Computed values

V2Ga5 [P4/mbm, no. 127] | DFT (PBE) | D_calc 6.91 g/cm³ | energy relative to competing phases -38 meV/atom | cohesive energy 3.64 eV/atom | electronic density of states at the Fermi level N(E_F) 0.57 per eV per atom
Pb2ZnF6 [P-3m1, no. 164] | PBE0 | computed minimum vertical gap between the valence and conduction bands 6.54 eV | D_calc 8.09 g/cm³ | energy relative to competing phases 80 meV/atom
KSiBO4 [R-3m, no. 166] | r2SCAN+rVV10 | E_form -2.76 eV/atom
post-perovskite Mn2O3 [Cmcm, no. 63] | r2SCAN+rVV10 | D_calc 5.66 g/cm³ | energy relative to competing phases 74 meV/atom | cohesive energy 5.14 eV/atom; vs observed: Mn2O3 (Ia-3): cohesive energy 2267.9 kJ/mol (298.15 K, atomisation enthalpy at 298 K); Mn2O3 (phase not stated): density 4.8 g/cm³
K2CdZnF6 [Fm-3m, no. 225] | DFT (PBEsol) | volume per atom 15.0 Å3/atom
RbAl2AsO6 [P-31m, no. 162] | r2SCAN+rVV10 | Debye-averaged speed of sound 2.79 km s⁻¹ | longitudinal sound velocity along the fastest direction 8.81 km s⁻¹ | minimum sound velocity over all directions 1.38 km s⁻¹ | Z_ac (polycrystalline) 22.0 MRayl | Cahill minimum thermal conductivity κ_min at 300 K 1.04 W/m·K
HB3O5 [Pca2_1, no. 29] | r2SCAN meta-GGA | D_calc 2.90 g/cm³ | energy relative to competing phases 29 meV/atom | cohesive energy 6.18 eV/atom
double perovskite Ba2YSbO6 | HSE06 hybrid DFT | computed minimum vertical gap between the valence and conduction bands 5.83 eV | D_calc 6.48 g/cm³ | energy relative to competing phases -95 meV/atom
InGaSe3 [R3m] | r2SCAN+rVV10 | E_form -0.67 eV/atom
LiZnHB2O5 [P1, no. 1] | HSE06 hybrid DFT | E_form -2.10 eV/atom
Re3S2Br5 [R3] | r2SCAN+rVV10 | D_calc 5.81 g/cm³ | energy relative to competing phases 44 meV/atom | cohesive energy 4.27 eV/atom
ScCrC2 [P6_3/mmc, no. 194] | DFT (PBE) | volume per atom 10.3 Å3/atom
NaTe4 [P-1, no. 2] | r2SCAN+rVV10 | E_form -0.32 eV/atom
NiO2 [R-3m, no. 166] | r2SCAN meta-GGA | net magnetization 0.00 μB per atom
AuO(IO3) [P21/m], no spin | DFT (PBE) | computed band gap 1.50 eV
2H-NbSe2 | r2SCAN+rVV10 | D_calc 6.22 g/cm³ | energy relative to competing phases -48 meV/atom | cohesive energy 5.07 eV/atom | electronic density of states at the Fermi level N(E_F) 0.33 per eV per atom; vs observed: density 6.3 g/cm³ (2H)